Calculated properties

LDA predicts that Pt substituting for Sn in Ag2ZnSnS4 (space group I-42m) (1 in 4) (remark: doubtful) has a total spin magnetic moment of the cell of 0.001 μ_B and a maximum site-projected spin moment of 0.000 μ_B.
r²SCAN predicts that a neutral Fe antisite on the Ta site in cubic barium iron tantalate (space group Fm-3m, #225) (40-atom host supercell) (remark: not the ground state) has a total spin magnetic moment of the cell of 23 μ_B and a maximum site-projected spin moment of 4.106 μ_B.
PBEsol+D3(BJ) gives a neutral Br vacancy in NaCaClBr2 (space group Cmcm) (30-atom cell) a total spin magnetic moment of the cell of 1 μ_B and a maximum site-projected spin moment of 0.064 μ_B.
LDA predicts that the neutral H interstitial in trigonal RbMgBiCl6 (space group P312, #149) (27-atom host supercell) has a total spin magnetic moment of the cell of 1 μ_B and a maximum site-projected spin moment of 0.704 μ_B.
r2SCAN+rVV10 gives Pb-site In in rhombohedral K2H6PbO6 (space group R-3, #148) (1 in every 4 substituted) a total spin magnetic moment of the cell of 1 μ_B and a maximum site-projected spin moment of 0.064 μ_B.
GGA-PBEsol gives Pb-site Ta in rock-salt lead telluride (1 in every 16 substituted) (remark: doubtful: the moment doesn't fit the electron count, so bands are partly filled on this k-mesh) a total spin magnetic moment of the cell of 2 μ_B and a maximum site-projected spin moment of 1.088 μ_B.
GGA-PBEsol gives a neutral Ni-site vacancy (site 5 of 8) in orthorhombic FePtPd2Ni12 (space group Pmm2, #25) (32-atom host supercell) (remark: doubtful) a total spin magnetic moment of the cell of 22.97 μ_B.
r2SCAN+rVV10 predicts that Zn-site vanadium in spinel zinc gallate (space group Fd-3m, #227) (1 in every 4 substituted) (remark: doubtful: the moment doesn't fit the electron count, so bands are partly filled on this k-mesh) has a total spin magnetic moment of the cell of 2.708 μ_B and a maximum site-projected spin moment of 2.037 μ_B.
GGA-PBEsol predicts that a neutral Ga-on-P antisite (next to 2 Ga and 2 In) in In6Ga2P3As5 (space group P1) (32-atom cell) (remark: doubtful) has a total spin magnetic moment of the cell of 0.304 μ_B and a maximum site-projected spin moment of 0.032 μ_B.
GGA-PBEsol predicts that a neutral Ag interstitial in NaAg2SbBr6 (space group R3) (30-atom cell) (remark: doubtful: the moment doesn't fit the electron count, so bands are partly filled on this k-mesh) has a total spin magnetic moment of the cell of 0.778 μ_B and a maximum site-projected spin moment of 0.122 μ_B.
GGA-PBEsol predicts that N substituting for O (site 7 of 8) in Hf2ZrTiO8 (space group Pm) (12.5% N) has a total spin magnetic moment of the cell of 1 μ_B and a maximum site-projected spin moment of 0.348 μ_B.
TM predicts that In substituting for Ge in post-perovskite MgGeO3 (space group Cmcm) (8.33% In) has a total spin magnetic moment of the cell of 1 μ_B and a maximum site-projected spin moment of 0.080 μ_B.
r²SCAN predicts that C-site As in trigonal K2PtC6N6 (space group P-31m, #162) (1 in every 18 substituted) has a total spin magnetic moment of the cell of 1 μ_B and a maximum site-projected spin moment of 0.521 μ_B.
r²SCAN gives As-site Te (site 4 of 4) in triclinic BiAs2S4 (space group P1, #1) (1 in every 8 substituted) a total spin magnetic moment of the cell of 1 μ_B and a maximum site-projected spin moment of 0.254 μ_B.
r²SCAN gives a neutral P-site vacancy (site 1 of 2) in triclinic Al3PAsSb (space group P1, #1) (48-atom host supercell) a total spin magnetic moment of the cell of 1 μ_B and a maximum site-projected spin moment of 0.201 μ_B.
r²SCAN predicts that Ta-site Mo in wolframite-type scandium tantalate (1 in every 4 substituted) has a total spin magnetic moment of the cell of 1 μ_B.
r2SCAN+rVV10 gives Te substituting for Ga in wurtzite GaN (space group P63mc) (1 in 18) a total spin magnetic moment of the cell of 1 μ_B and a maximum site-projected spin moment of 0.175 μ_B.
HISS gives Al substituting for Sn in Hf2SnS3Se3 (space group P3m1) (1 in 4) (remark: doubtful) a total spin magnetic moment of the cell of 0.500 μ_B and a maximum site-projected spin moment of 0.059 μ_B.
GGA-PBEsol predicts that S-site Bi (site 4 of 4) in wurtzite-kesterite Ag2ZnSiS4 (1 in every 16 substituted) has a total spin magnetic moment of the cell of 1 μ_B and a maximum site-projected spin moment of 0.204 μ_B.
r²SCAN predicts that a neutral Si-site vacancy (site 2 of 7) in triclinic ordered Sn0.1Ge0.2Si0.7 (space group P1, #1) (30-atom host supercell) (remark: doubtful: the moment doesn't fit the electron count, so bands are partly filled on this k-mesh) has a total spin magnetic moment of the cell of 0.886 μ_B and a maximum site-projected spin moment of 0.194 μ_B.
HSE gives a neutral O-site vacancy in tetragonal ScMnAsO (space group P4/nmm, #129) (32-atom host supercell) (remark: doubtful) a total spin magnetic moment of the cell of 35.3 μ_B.
r2SCAN+rVV10 gives Te-site Bi (site 2 of 2) in orthorhombic CaAl2Te4 (space group Cccm, #66) (1 in every 16 substituted) a total spin magnetic moment of the cell of 1 μ_B and a maximum site-projected spin moment of 0.284 μ_B.
GGA-PBEsol predicts that Ga-site Zr in tetragonal Ga2Se2Te (space group I4_1md, #109) (1 in every 12 substituted) has a total spin magnetic moment of the cell of 0.954 μ_B and a maximum site-projected spin moment of 0.365 μ_B.
r²SCAN predicts that Se-site As (site 1 of 3) in trigonal ZrSn4S7Se3 (space group P3m1, #156) (1 in every 9 substituted) (remark: doubtful: the moment doesn't fit the electron count, so bands are partly filled on this k-mesh) has a total spin magnetic moment of the cell of 0.746 μ_B and a maximum site-projected spin moment of 0.217 μ_B.